orthorhombic bismuth cobaltite (BiCoO3) (No. 54) / r2SCAN+U / theoretical density: 7.59 g cm⁻³ / decomposition energy (negative if stable): 109 meV per atom
orthorhombic chromium(II) iodide (CrI2) (No. 36) / r2SCAN+rVV10 / theoretical density: 5.07 g cm⁻³ / decomposition energy (negative if stable): -21 meV per atom / cohesive energy of the solid: 2.81 eV atom⁻¹ [expt.: CrI2 (phase not stated): density = 5.1 g/cm³ (298 K), cohesive energy = 2.65 eV per atom (heats of formation)]
RbTaF6 (Fm-3m) / DFT-PBE / theoretical density: 2.89 g cm⁻³ / decomposition energy (negative if stable): -73 meV per atom / cohesive energy of the solid: 5.27 eV atom⁻¹
orthorhombic WRuB (No. 63), no spin / DFT-r2SCAN / theoretical density: 14.06 g cm⁻³ / cohesive energy of the solid: 6.94 eV atom⁻¹ / D(E_F): 0.691 per eV per atom
orthorhombic TlTaSe3 (No. 62) / DFT-r2SCAN / theoretical density: 7.75 g cm⁻³ / decomposition energy (negative if stable): -7 meV per atom / cohesive energy of the solid: 4.30 eV atom⁻¹
cubic magnesium bismuthide (Mg3Bi2) (No. 206), no spin / DFT-r2SCAN / theoretical density: 5.22 g cm⁻³ / cohesive energy of the solid: 2.26 eV atom⁻¹ [expt.: Mg3Bi2 (hexagonal, P-3m1): density = 5.94 g/cm³]
cubic Gd3Au3Sb4 (No. 220) / r2SCAN+rVV10 / theoretical density: 10.59 g cm⁻³ / decomposition energy (negative if stable): -56 meV per atom / cohesive energy of the solid: 4.48 eV atom⁻¹
cubic NaTl2AlF6 (No. 225) / DFT-r2SCAN / theoretical density: 6.63 g cm⁻³ / decomposition energy (negative if stable): -43 meV per atom / cohesive energy of the solid: 4.40 eV atom⁻¹
YNiPb (Pnma) / DFT-r2SCAN / theoretical density: 9.31 g cm⁻³ / decomposition energy (negative if stable): -4 meV per atom / cohesive energy of the solid: 4.37 eV atom⁻¹ / D(E_F): 0.49 per eV per atom
tetragonal FeCrCl2F4 (No. 102) / r2SCAN+U / theoretical density: 3.61 g cm⁻³
tetragonal LiCrVF6 (No. 102) / DFT-PBE / theoretical density: 3.59 g cm⁻³ / decomposition energy (negative if stable): 30 meV per atom / cohesive energy of the solid: 4.71 eV atom⁻¹
HfMnAs (Pnma) / DFT-r2SCAN / theoretical density: 10.71 g cm⁻³ / cohesive energy of the solid: 4.92 eV atom⁻¹ / D(E_F): 0.56 per eV per atom
tetragonal UGeO4 (No. 141) / DFT-r2SCAN / theoretical density: 7.60 g cm⁻³ / cohesive energy of the solid: 6.19 eV atom⁻¹
rhombohedral GdAl3 (No. 166) / DFT-r2SCAN / theoretical density: 5.04 g cm⁻³ / decomposition energy (negative if stable): 11 meV per atom / cohesive energy of the solid: 4.14 eV atom⁻¹ / D(E_F): 0.33 per eV per atom [expt.: GdAl3 (hexagonal, P63/mmc): density = 4.96 g/cm³]
L10 Ni2FeGa (No. 139) / DFT-PBE / theoretical density: 8.52 g cm⁻³ / decomposition energy (negative if stable): 40 meV per atom / cohesive energy of the solid: 4.48 eV atom⁻¹ / D(E_F): 0.66 per eV per atom
cubic Co3Sb4O6F6 (No. 217) / DFT-PBE / theoretical density: 5.12 g cm⁻³ / decomposition energy (negative if stable): 123 meV per atom / cohesive energy of the solid: 4.21 eV atom⁻¹